low-density amorphous InGaZnO4 (5.24 g/cm³), O atom (bonded to 3 In and 1 Zn at 1.94 to 2.44 Å), melt-quench model no. 4, without defects; r2SCAN with semicore states (remark: such values missed their lab check; a learned potential made the glass; the sign means little, as η is near 1); NQCC C_Q for ¹⁷O: 2.19 MHz
a-In-Zn-O (cation ratio In:Zn = 1:1), O atom (bonded to 1 In and 3 Zn; 3.03 Å from the defect) at an O vacancy (charge 0; the missing O was bonded to 1 In and 3 Zn; nearest metals In at 1.5 Å, Zn at 1.7 Å, Zn at 2.4 Å, Zn at 2.4 Å and In at 3.4 Å); LAK on r2SCAN geometries (remark: such values missed their lab check; a learned potential made the glass); NQCC C_Q for ¹⁷O: -2.31 MHz